First-principles data

reaction Ni(CH2CHCH2)(Cp)* → Ni(CH2CHCH2)* + (Cp)* on Si-terminated NiSi2(111) precovered with 2.6 N(CH3)2 per nm², 1.15 nm² cell by harmonic transition-state theory on RPBE//rev-vdW-DF2 (remark: may be too fast, as any rise to the separated fragments isn't counted) → log10 of the reaction probability per collision from the gas (300 °C, if the layer doesn't block it) -17.1
Mo interstitial in a-Y₂Si₂O₇, charge +2, mean over cells by r2SCAN+rVV10 on r2SCAN geometries (remark: not checked against measurements; a learned potential made the glass; a lower path may be missing) → barrier to migrate 10 Å from its lowest site 3.41 eV
an intermediate of the gas-phase ligand exchange RhH2F4 + AlH3 → RhH3F3 + AlH2F, quartet, whose only reacting bonds are the old Rh-F and the new Al-F by PBE0-D3(BJ)//ωB97X-D3(BJ) (remark: not checked against measurements; a species has a lower, rearranged form; a species is a high-lying quartet, not what would really form) → enthalpy at 298 K relative to the separated reactants -177.5 kJ/mol
hydroxylated m-HfO₂(1̄11) surface (OH coverage: 2.3 nm⁻² terminal, 2.3 nm⁻² bridging), band of the symmetric Mo-O stretch of O bonded to Hf and Mo (one mode per cell) at the reacting site before the step O-H* + O-MoO2Cl* → (O)2MoO2* + HCl (earlier: MoO2Cl2 binds at O-H and loses Cl as HCl), 1.3 nm² cell by GGA-PBEsol (remark: such values missed their lab check in r2SCAN+rVV10; other bonds also changed, which the equation doesn't show) → harmonic wavenumber 863 cm-1
HfSiO4 (space group I41/amd), Al on Si's site next to B on Si's site, in its lowest form at each charge by HSEsol (remark: not checked against measurements) → relaxation volume (charge -1, Fermi level at the valence band top) -0.9 Å³, relaxation volume (charge -1, Fermi level at the conduction band bottom) -4.5 Å³
HfZrO4 (space group Pc), Mg on Hf's site next to interstitial H, polar orthorhombic phase, Hf and Zr in alternate (001) planes, charge 0, spin 1/2, about C1 symmetry, nucleus: H with 1 O at 0.98 Å, 1 Mg at 2.14 Å and 1 Zr at 2.54 Å, part of the defect, 2.98 Å from the atom with the most spin by PBEsol on HSE06 geometries (remark: this charge is never the stable one) → isotropic ¹H hyperfine coupling a -0.32 MHz, axial ¹H hyperfine coupling b (A∥ = a + 2b) 1.76 MHz, net spin on the atom (in its Voronoi cell) 0.000 electrons
Re at an Zr site in a-Ru₅₀Zr₅₀, mean over sites by RPBE on r2SCAN geometries (remark: the same calculation in r2SCAN missed its lab check; a learned potential made the glass; only 1 site gave a value; sites were chosen for an easy hop of the host's atom) → activation energy of the vacancy hop relative to Zr's own (barrier difference less binding) 0.50 eV
amorphous indium gallium zinc oxide with an atomic ratio of In:Ga:Zn = 3:2:1, O atom (bonded to 3 In and 1 Ga; 3.71 Å from the defect) at interstitial H (charge -1; as a hydroxyl; nearest metals Zn at 2.4 Å, Zn at 2.6 Å, Ga at 2.7 Å, In at 2.7 Å and In at 3.0 Å) by r²SCAN (remark: such values missed their lab check; a learned potential made the glass; metals trap two of the electrons, and in HSE06 such forms are almost never as stable as charge +1; includes a lasting rearrangement of the glass) → quadrupole coupling C_Q of ¹⁷O 2.06 MHz, field-gradient asymmetry η 0.55
intact O₂ molecule in the interstitial space of amorphous In–Ga–Zn oxide (In/Ga/Zn = 2/1/1), at a site beside a void where it rests at charge 0 as a triplet O2 molecule, with O bonded to In at 2.56 Å, and O bonded to no metal by DD-PBE0 (remark: a learned potential made the glass; not checked against measurements, and a related check on crystals missed; one site in one model) → effective correlation energy U 0.31 eV
elementary step CH₃C(C)(O)O* + * → CH₃C(O)O* + C* on Ir(100) by RPBE//rev-vdW-DF2 → activation barrier from the adsorbed reactant 0.35 eV
aluminum nitride, defect pair of Hf on the Al site and Si on the Al site, charge 0, atom: Hf with 4 N at 2.02 to 2.17 Å, part of the defect by r2SCAN ΔSCF (remark: such values missed their lab check, which had only other elements; the frozen core may make Hf's shifts 10 to 20% too large) → core-level Hf 4f binding-energy shift (relative to Hf on Al's site at charge +1) -1.39 eV, initial-state part of the Hf 4f shift (relative to Hf on Al's site at charge +1) -1.18 eV, final-state (screening) part of the Hf 4f shift (relative to Hf on Al's site at charge +1) -0.21 eV
amorphous oxide of Ga and Zn in the atomic ratio 1:2, O atom (neighbours Ga at 1.87 Å (which has 4 O), Zn at 1.89 Å (3 O), Zn at 1.92 Å (3 O); 2.69 Å from the defect) at an O vacancy holding one H (charge +1; as H on metal; the missing O was bonded to 1 Ga and 2 Zn; nearest metals Ga at 1.8 Å, Zn at 1.9 Å, Zn at 2.4 Å, Zn at 3.3 Å and Zn at 3.4 Å) by r²SCAN (remark: such values missed their lab check; a learned potential made the glass) → quadrupole coupling C_Q of ¹⁷O 5.51 MHz, field-gradient asymmetry η 0.46
amorphous indium gallium zinc oxide with an atomic ratio of In:Ga:Zn = 10:1:1, In atom (neighbours O at 2.10, 2.11, 2.13, 2.14 and 2.26 Å; nearest metal In at 3.15 Å; 4.48 Å from the defect) at an O vacancy (charge +1; the missing O was bonded to 2 In and 1 Ga; nearest metals In at 1.8 Å, In at 2.2 Å, Ga at 2.8 Å, In at 3.2 Å and In at 3.5 Å) by HSE06 on r2SCAN geometries (remark: not checked against measurements; a learned potential made the glass; it may ionize in a larger cell; this method's Ga and In couplings were 30 to 70% too small in two measured radicals; the isotropic part lacks core polarization; this form is never the stable one in HSE06) → isotropic ¹¹⁵In hyperfine coupling 70.2 MHz, principal ¹¹⁵In hyperfine value (smallest in size) 67.7 MHz, principal ¹¹⁵In hyperfine value (middle in size) 67.8 MHz, principal ¹¹⁵In hyperfine value (largest in size) 75.2 MHz
gallium arsenide, defect pair of Sn on the Ga site and a vacant As site, charge +1, spin 1/2, about Cs symmetry, nucleus: As with 4 Ga at 2.44 to 2.48 Å, 2.48 Å from the atom with the most spin, mean of 2 alike by DD-PBE0 on HSE06 geometries (remark: this charge is never the stable one; the isotropic part lacks core polarization) → isotropic ⁷⁵As hyperfine coupling a 113 MHz, axial ⁷⁵As hyperfine coupling b (A∥ = a + 2b) 16.5 MHz
amorphous Ga-Zn oxide (Ga:Zn = 1:5), O atom (bonded to 4 Zn; 3.10 Å from the defect) at an O vacancy (charge +2; the missing O was bonded to 4 Zn; nearest metals Zn at 2.3 Å, Zn at 2.4 Å, Zn at 2.6 Å, Zn at 3.3 Å and Zn at 3.4 Å) by LAK on r2SCAN geometries (remark: such values missed their lab check; a learned potential made the glass) → quadrupole coupling C_Q of ¹⁷O -1.26 MHz
cubic Y2O3 (space group Ia-3), F on O's site next to F on O's site, charge +1, spin 1/2, about C1 symmetry, nucleus: O with 4 Y at 2.22 to 2.33 Å, 4.23 Å from the atom with the most spin by HSE06 (remark: this charge is never the stable one) → principal ¹⁷O hyperfine value (smallest in size) -9.56 MHz, principal ¹⁷O hyperfine value (middle in size) -9.72 MHz, principal ¹⁷O hyperfine value (largest in size) -16.1 MHz, core-polarization part of the isotropic ¹⁷O hyperfine coupling 1.32 MHz
bare (111)-oriented Rh, band of the symmetric N-C stretch of CH3 bonded to N (one mode per cell) at the reacting site after the step SiMe3(NMe2) → SiMe3* + NMe2*, 1.0 nm² cell by rev-vdW-DF2 (remark: not checked against measurements; the product may have lower forms) → infrared intensity (per cell, field normal to the surface) 3.4 km/mol
polar orthorhombic (Pca21) Hf0.5Zr0.5O2 with N on 3.12% of the anion sites and compensating vacancies on 1.56% of the O sites, (001) film at 0% biaxial strain, one quasi-random Hf16Zr16O61N2 cell, uniform polarization reversal with the polar and spacer layers swapping roles by r2SCAN+rVV10 (remark: not checked against measurements) → switching barrier 65.7 meV per formula unit, energy of the reversed state relative to the start, with the dopants left in place 33.6 meV per formula unit, spontaneous polarization (half the charge switched along c) 51.6 μC/cm²
the reaction chd* → cyclo[CH2CHCHCHCHCH]* + H* on Mo(110) precovered with 8.0 Cl per nm², 1.12 nm² cell, chd: 1,3-cyclohexadiene by harmonic transition-state theory on RPBE//rev-vdW-DF2 (remark: the barrier may be too low, as DFT didn't follow the whole path; may be too fast, as any rise to the separated fragments isn't counted; the reactant is unbound in this method, so this means little) → log10 of the forward rate constant in s⁻¹ (200 °C) -5.7, log10 of the forward rate constant in s⁻¹ (300 °C) -2.6, log10 of the forward rate constant in s⁻¹ (400 °C) -0.4
hydroxylated alpha-Al₂O₃ (0001) carrying 15.3 × 10¹⁴ bridging OH/cm², band of the umbrella of CH3 bonded to Si (3 modes per cell) at the reacting site before the step O-SiMe3* + Al2Me6 → O-Al2Me5* + SiMe4 (earlier: SiMe3(NMe2) binds at O-H and loses NMe2 as HNMe2), 1.4 nm² cell by GGA-PBEsol (remark: not checked against measurements; rough, from few k-points) → infrared intensity (per cell, summed over both in-plane directions) 100 km/mol
dissociation of adsorbed SiHCl₃ into SiCl₃* and H* on Si-terminated WSi₂(112) (tetragonal phase) bearing 4.8 CH₃ per nm², 1.24 nm² cell by optB88-vdW//rev-vdW-DF2 (remark: the same calculation in rev-vdW-DF2 missed its lab check on clean surfaces' barriers; the layer rearranges into a higher form than its reference, and a lower one may exist) → activation barrier from the adsorbed reactant 1.52 eV, energy of the transition state relative to the gas-phase reactant 1.14 eV
dissociation of adsorbed Mo(NH₃)(PF₃)₅ into adsorbed Mo(NH₂)(PF₃)₅ and H on Mo/N-terminated β-Mo₂N(001) by rev-vdW-DF2 (remark: this method missed its lab check) → activation barrier from the adsorbed reactant 0.61 eV
polar Pca2_1 HfO₂(001) slab between the (110) faces of two tungsten electrodes shorted together, 8 cation planes thick, bcc W strained to fit the film, abrupt single-domain model, polarization counted from cubic fluorite, with 1/2 O removed and 1/2 N added for each outermost cation at its top interface, polarized away from the top interface by PBEsol on r2SCAN+rVV10 geometries (remark: not checked against measurements; includes any change in the interface's reconstruction) → energy change from the stoichiometric interface (relative to O2 and N2 at 0 K, uncorrected) 1.84 eV per O replaced
reaction Sc(N(CH3)2)3* → Sc(N(CH3)2)2* + N(CH3)2* on Al/Sc-terminated Al3Sc(111) precovered with 6.9 CH3 per nm², 2.03 nm² cell by RPBE//rev-vdW-DF2 (remark: getting through the layer probably has a higher barrier; the reactant is unbound in this method, so this means little) → activation barrier from the adsorbed reactant 2.30 eV
substitutional Sn at the Σ7 (321)[1̄11] symmetric tilt grain boundary in fcc Au, one Sn atom per 0.32 nm² of boundary, pulled along its normal at 0 K with the lateral lattice held, 44-site bicrystal 5.1 Å across at its narrowest with boundaries 12 Å apart by GGA-PBEsol (remark: not checked against measurements) → change in the ideal tensile strength from the clean boundary's -23.4 %
InMe3 adsorbed on diamond(111), with one H on each top C atom, coverage 1.14 per nm², intact by r2SCAN+rVV10 → shortest nonbonded distance from adsorbate In to surface H 2.54 Å
aqueous SiF₃-NHCH₃ + OH⁻ reaction (Si–N cleavage, SiCN cluster model), 3 further explicit waters, etchant at 1 mol/L, associative path by PBE0-D3(BJ)/SMD//B3LYP-D4 (remark: this method missed its lab check; the change with temperature is unreliable; ωB97M-V's Si-N barriers are far below those from measured etch rates) → log10 of the Eyring rate per bond in s⁻¹ (80 °C, 1 mol/L of etchant) 5.3
a single C adatom on Nb(110) by RPBE (remark: not checked against measurements; the adatom is metastable, as it's lower once it enters or rearranges the surface) → adsorption energy from the free atom (negative if bound) -8.033 eV
a Ga vacancy near the interface of HfO2 on GaAs(110), 1.1 Å into the GaAs from interface 2, the lower (110) face of GaAs against HfO2, at a site bonded to 3 As + 1 O by TASK (remark: one site in one model; includes a wider rearrangement of the stack; the defect moves or rebonds away from this site; not converged with the cell's size; the same calculation in HSE06 missed its lab check) → effective correlation energy U (charge -1) 1.06 eV, effective correlation energy U (charge -2) -0.87 eV
Si(001)-2×1 without spectator adsorbates, band of the Si-Cl stretch of Cl bonded to Si (one mode per cell) at the reacting site before the step Cl* + H* → HCl(g) (at the two atoms of one dimer (Si-Cl and C-H)), 2.4 nm² cell by rev-vdW-DF2 (remark: not checked against measurements) → infrared intensity (per cell, field normal to the surface) 29 km/mol
the reaction CH2C(CH2)NH* → CH2C(CH2)N* + H* on Al-terminated NiAl(100) by optB88-vdW//rev-vdW-DF2 (remark: the same calculation in rev-vdW-DF2 missed its lab check) → activation barrier from the adsorbed reactant 1.24 eV
surface dissociation step Ru(C₂H₅)Cl(CO)₃* + * → Ru(C₂H₄)Cl(CO)₃* + H* on Al/Ru-terminated RuAl(110) by harmonic transition-state theory on r2SCAN+rVV10//rev-vdW-DF2 (remark: the same calculation in rev-vdW-DF2 missed its lab check on barriers; a ligand is bound by another atom than usual; the slab's lower magnetic state isn't used) → log10 of the forward rate constant in s⁻¹ (200 °C) -1.9, log10 of the forward rate constant in s⁻¹ (300 °C) 0.5, log10 of the forward rate constant in s⁻¹ (400 °C) 2.2, log10 of the backward rate constant in s⁻¹ (300 °C, per site at unit coverages) -4.2